Computed values

Task: estimate the PBEsol ΔSCF on r²SCAN+rVV10 geometries result for a P atom (bonded to 3 H, and to Ga of the surface) of intact adsorbed PH3 on In₀.₅Ga₀.₅As(110) (clean surface) (adsorbate coverage of 0.69 per nm²) (remark: not checked against measurements; the alloy is an ordered stand-in).
Answer: P 2p3/2 core-level shift with respect to P bound to 3 H atoms in gaseous PH₃ -0.96 eV

Q: What does HSE06 ΔSCF on r²SCAN+rVV10 geometries give for a P atom (in C4H11O3P; bonded to 3 O and C) of reacted BuPO3H2 (bonded to the surface, from which Cl came loose) on dimerized Si(100) (2×1) with a monolayer of Cl, one on each dimer atom (adsorbate coverage of 0.42 per nm²) (remark: not checked against measurements; other products may be lower)?
A: The core-level P 2p3/2 binding-energy shift (relative to P bonded to 3 O and C in gaseous BuPO3H2) is 0.94 eV.